Crystal; Space group; Case; Method; Remark; Specific surface energy [J/m²]
TaRh2Al; P4/mmm; (110) surface, 10.2 Å film; DFT-LDA; doubtful: it includes the strain energy of another functional's geometry; 2.75